Calculated properties

compound & system & method & remark & result \\
\hline
CH2 adsorbed on bare monoclinic HfO2(-111) & coverage 0.76 per nm², intact & r²SCAN+rVV10 & a bond of the surface opens & adsorbate net charge from Bader analysis -0.04 e; adsorbate-induced shift of the vacuum level -0.01 eV; absolute net spin population of the adsorbate from Hirshfeld analysis 0.00 Bohr magnetons \\
Si–H oxidation in Si(GeH₃)(SiH₃)₂–H (SiGe cluster model) by H₂O₂(aq) & etchant conc. 1 M, single-step oxidation, 3 added explicit H₂O & ωB97M-V/SMD//B3LYP-D4 & this method missed its lab check & electronic energy ΔE of the prereaction complex referenced to the free reactants -22.2 kJ mol⁻¹; E_elec(PC) rel. to isolated reactants -436.8 kJ mol⁻¹ \\
diffusion of the Si self-interstitial in bulk NiSi2 & - & r2SCAN & this method missed its lab check; the defect's lowest form includes an antisite, and might come apart & Em 1.14 eV \\
the gas-phase oxidative addition Rh(acac)(CO) + N2H4 → Rh(acac)(NH2)2(CO) & acac: acetylacetonate & PW6B95-D3(BJ)//ωB97X-D3(BJ) & the same calculation in ωB97M-V missed its lab check on activation energies; spin-contaminated & enthalpy of the singlet transition state relative to the separated reactants at 298 K 39.9 kJ mol⁻¹ \\